DFT results

alpha-quartz GeO2 (P3121), Si on Ge's site / hybrid DFT (HSE06) / net spin moment (charge 0): 0 μB